Computed values

We ran DD-r2SCAN on Ir_{Si} in 3C-SiC (μ_tot(q = +1) = 0 μB, μ_tot(q = 0) = 1 μB) and found that its mass-weighted structural difference ΔQ = (Σ mi ΔR_i²)^½ between charge states +1 and 0 is 0.70 amu^½ Å and its max. atomic displacement, +1/0 is 0.06 Å.
When an In atom (bonded to 5 O at 2.05 to 2.52 Å) in amorphous In-Ga-Zn oxide (In:Ga:Zn = 2:1:3) (defect-free, quenched sample 5) is calculated with r²SCAN (remark: such values missed their lab check, which had only other elements; a learned potential made the glass; the sign means little, as η is near 1), the ¹¹⁵In nuclear quadrupole coupling constant (C_Q) is 210 MHz and the quadrupolar asymmetry is 0.92.
We ran r2SCAN molecular dynamics on a PKA on the B sublattice of BN (h-BN structure, bonded to 3 N, 192-atom cell, 0 K, r2SCAN+rVV10 lattice parameters, PKA direction [0.82 0.18 -1 0.92] in four-index notation, 69° off-bond, 0.7 Å impact parameter on the B atom 4.3 Å ahead, individual trajectory, recoil energy 35.7 eV) and found that its primary knock-on atom (PKA) kinetic energy Ek at a simulation time of 23.22 fs is 2.23 eV, its primary knock-on atom (PKA) kinetic energy Ek at a simulation time of 35.12 fs is 1.06 eV, its primary knock-on atom (PKA) kinetic energy Ek at a simulation time of 51.38 fs is 2.17 eV, its primary knock-on atom (PKA) kinetic energy Ek at a simulation time of 76.3 fs is 0.12 eV, its primary knock-on atom (PKA) kinetic energy Ek at a simulation time of 115.1 fs is 1.12 eV and its primary knock-on atom (PKA) kinetic energy Ek at a simulation time of 173.04 fs is 0.38 eV.
When the band of the skeletal bend at N bonded to two C and Hf (mixed with the motion of the slab's own bonds; skeletal bend at Hf bonded to three N and two Si; 2 modes per cell) at the reacting site after the step Hf(NEtMe)4 → Hf(NEtMe)3* + NEtMe* on pristine Si(100) in the p(2×2) asymmetric-dimer structure (1.2 nm² per periodic cell) is calculated with r2SCAN+rVV10 (remark: not checked against measurements; the product may have lower forms), the infrared band strength per cell for out-of-plane polarisation is 2.5 km/mol.
We ran r²SCAN on a Zn atom (bonded to 4 O at 1.89 to 2.02 Å) in amorphous indium zinc oxide with an atomic In:Zn ratio of 2:1 (defect-free quenched configuration #4) (remark: such values missed their lab check; a learned potential made the glass) and found that its ⁶⁷Zn quadrupole coupling C_Q (eQV_zz/h) is 21.4 MHz and its quadrupolar asymmetry is 0.51.
We ran r²SCAN on Nb migration by the interstitial mechanism in MoN (space group Pnma) (axes b < c < a) and found that its QTAIM charge of Nb in the ground-state configuration is 1.80 e, its μ(Nb) in the lowest-energy state is 0 μB, its ΔV_rel (ground state) is 24.9 Å3, its nearest niobium-nitrogen separation in the lowest-energy state is 2.15 Å and its nearest niobium-molybdenum separation in the lowest-energy state is 2.68 Å.
When a free-standing 1.14 nm thick (001) film of TaP (space group I41md) (8 atomic layers, unlike faces with the top one Ta-terminated, with 9 Cl atoms/nm² adsorbed in an ordered layer on the top face) is calculated with r²SCAN, the N(EF) per atom of the conductor is 0.307 states/(eV atom).
We ran r2SCAN+rVV10 on one He atom on free-standing graphene with a four-atom hole (one C and its three neighbours) (at the penetration transition state) (remark: the spin state depends on the k-mesh) and found that its net spin magnetisation is 1 μB.
We ran HSE06 on r2SCAN geometries on Si on P's site at the P core of the 90° Shockley partial in InP (space group F-43m) (Burgers vector 1/6⟨112⟩, line along ⟨110⟩, glide plane (111), core structure: glide set, with the double-period reconstruction, one defect per 16.7 Å of line) (remark: not checked against measurements) and found that its lowest-formation-energy charge state in the dislocation core, EF at midgap is -1 e, its most stable charge state in the bulk with the Fermi level at mid-gap is -1 e and its charge transition level ε(0/-1) in the bulk, relative to the VBM is 0.14 eV.
We ran r2SCAN + harmonic transition-state theory on a normal Hf-O bond at the orthorhombic HfO2(100)/amorphous SiO2 interface (0.6 Å into the orthorhombic HfO2 from interface 1, total charge 0, reaction: Hf-O + HF → Hf-F + H-O) (remark: one path at one site in one model; only H's modes are counted, with one too many at the saddle; no tunnelling; not checked against measurements) and found that its forward kinetic isotope effect, kH/kD, at 125 °C is 0.9, its forward kinetic isotope effect, kH/kD, at 400 °C is 0.9, its kH/kD for the reverse reaction at 125 °C is 1.0 and its kH/kD for the reverse reaction at 400 °C is 1.0.
When the reaction Ni(dmap)2* → Ni(CH3N(CH3)CHCH(CH3)O)(dmap)* + H* on Ni/Si-terminated NiSi(111) precovered with 3.9 CH3 per nm² (1.54 nm² cell, dmap: 1-dimethylamino-2-propoxide) is calculated with harmonic transition-state theory on RPBE//rev-vdW-DF2 (remark: the layer rearranges into a higher form than its reference, and a lower one may exist; may be too fast, as any rise to the separated fragments isn't counted), the log10(reaction probability per collision from the gas) at 300 °C, site blocking by the layer ignored is -22.9.
When a parallel-oriented AlSe-on-ZrS2 heterobilayer (GaSe-type AlSe), AbC-AbbA (stacking notation starts at the bottom, capitals mark anions, common in-plane lattice imposed on the layers) is calculated with HSE06 on r2SCAN+rVV10 geometries (remark: not checked against measurements), the computed bandgap is 1.3 eV.
When Al on In's site near the interface of amorphous HfO2 on amorphous In3GaZn2O8 (0.6 Å into the amorphous In3GaZn2O8 from interface 2, at a site bonded to 6 O, Fermi level at the VBM of amorphous In3GaZn2O8, against fcc Al and tetragonal In) is calculated with r²SCAN (remark: one site in one model; not checked against measurements), the formation energy of the 0 charge state is -2.96 eV.
We ran PBE0-D3(BJ)/SMD//B3LYP-D4 on Ge-Ge scission by HF2⁻(aq) (Ge model cluster: Ge(GeH3)(OH)2-GeH3) (etchant at 1 mol/L, no additional explicit waters, associative path) (remark: this method missed its lab check; the change with temperature is unreliable; with so few waters the barrier may be far off; ωB97M-V's barriers for Ge and SiGe are far above those from measured etch rates) and found that its decadic logarithm of the Eyring–Polanyi rate per bond in s⁻¹ at 80 °C with etchant at 1 mol dm⁻³ is -3.4.
When the aqueous cleavage of the Si-Ge bond of SiH2(GeH3)-GeH3 (a cluster model of SiGe) by F⁻ (4 further explicit waters, etchant at 1 mol/L, associative path) is calculated with ωB97M-V/SMD//B3LYP-D4 (remark: this method missed its lab check), the electronic energy of the reactant complex relative to the isolated reactants is -25.2 kJ mol⁻¹, the electronic energy of TS1 (Si–F bond formation) relative to the isolated reactants is -4.1 kJ mol⁻¹, the first-intermediate (adduct) electronic energy relative to the free reactants is -15.9 kJ mol⁻¹, the INT2 electronic energy relative to infinitely separated reactants (bond broken, new substituent on the central atom) is 6.6 kJ mol⁻¹, the electronic energy of the third intermediate relative to the separated reactants, with the bond broken and a new group on the center is 6.0 kJ mol⁻¹ and the TS4 electronic energy for the H-transfer step referenced to the reactants at infinite separation is 32.1 kJ mol⁻¹.
When the aqueous cleavage of the Zn-O bond of Zn(OH)(H2O)2-OIn(OH)2(H2O) (a cluster model of an oxide of In, Ga, Zn or Sn, such as IGZO or ITO) by H3PO4 (3 further explicit waters, etchant at 1 mol/L, a path on which the metal first binds the new group) is calculated with PBE0-D3(BJ)/SMD//B3LYP-D4 (remark: this method missed its lab check; the change with temperature is unreliable; a lower path may exist; the metal has fewer neighbors than in many solids, so may react far more easily than its film; the metal may hold too few waters; ωB97M-V's barriers on metals are below measured ones; forms with a further bridge, which can be much lower, were left out), the decadic logarithm of the Eyring–Polanyi rate per bond in s⁻¹ at 80 °C with etchant at 1 mol dm⁻³ is 7.8 and the decadic logarithm of the Eyring–Polanyi rate per bond in s⁻¹ at 160 °C with etchant at 1 mol dm⁻³ is 8.9.
When the O_{F}–O_{F} pair in fluorite CaF2 (minimum-energy configuration at every charge state) is calculated with HSE06 (remark: an unsure charge correction; not checked against measurements), the defect relaxation volume in charge state +2 at EF = E_VBM is 16.1 Å3 and the Ω_rel for q = +2 with EF at the conduction-band minimum is 40.4 Å3.
When interstitial Au in zinc-blende GaSb (space group F-43m) is calculated with G₀W₀@r2SCAN + r2SCAN+rVV10 relaxation energies (remark: an unsure finite-size correction; a lower state may be missing; spin-orbit coupling matters here, and is left out; less sure for a partly filled d or f shell; not converged with the cell's size; not checked against measurements), the E(+1/0) - E_VBM is 0.91 eV.
When C2H2* dissociating into CHC* and H* on Ru/Si-terminated RuSi (CsCl type) (110) precovered with 9.3 SiCl per square nanometre (slab cell with a surface area of 0.97 nm²) is calculated with harmonic transition-state theory on RPBE//rev-vdW-DF2 (remark: the layer has a lower arrangement that the search missed; the surface itself rearranges; the layer rearranges into a lower form than its reference), the log10(reaction probability per collision from the gas) at 300 °C, site blocking by the layer ignored is -18.1.
When hydrogen loss from adsorbed Si3H8 (Si3H8* → SiH3SiHSiH3* + H*) on the Si-terminated C54-TiSi2(111) slab carrying 4.4 preadsorbed CH3CH(CH3)O/nm² (slab cell with a surface area of 1.36 nm²) is calculated with rev-vdW-DF2 (remark: this method missed its lab check on clean surfaces' barriers; the layer has a lower arrangement that the search missed; the surface itself rearranges; counts from the reactant's rearranged layer; the top may be too high, as its layer is in a higher form than the reactant's; the search may have missed a lower arrangement of the layer; it binds differently on the clean surface; the clean surface's value is doubtful), the difference in gas-referenced transition-state energy between the covered and clean surfaces (covered − clean) is 2.41 eV.
When Cr_{Sb} in stibnite Sb2S3 (4c Wyckoff site, 5 S neighbors, mean distance 2.70 Å) is calculated with HSE06 (remark: less sure for a partly filled d or f shell; a charge may not be stable; this method missed its lab check), the E(-2/-3) - E_VBM is 1.83 eV and the E_CBM - E(-2/-3) is 0.01 eV.
We ran r²SCAN on the C_i–S_Ru defect pair in Ru (space group P63/mmc, #194) (96-site cell, 2.45 Å separation, no common host neighbours, C with 5 Ru neighbours) (remark: not checked against measurements; the interaction reaches far, so further shells and periodic images may matter) and found that its binding energy Eb (positive values indicate an attractive interaction) is 0.510 eV.
We ran RPBE-D3(0) on r2SCAN+rVV10 geometries on free-standing graphene with a divacancy and a single Se atom (remark: r2SCAN+rVV10 missed the one such barrier measured; bonds of the sheet break open; partly strain, at r2SCAN+rVV10's lattice constant) and found that its transition-state energy ETS for penetration (isolated-atom reference) is -3.45 eV.
When MoCp(CO)2(NO) adsorbed on Mo(110) precovered with 4.6 O per nm² (slab cell with a surface area of 1.75 nm²) is calculated with rev-vdW-DF2, the longest carbon-oxygen bond length in the adsorbate is 1.36 Å, the d(Mo–N) in the adsorbate is 2.00 Å and the d(N–O) in the adsorbate is 1.46 Å.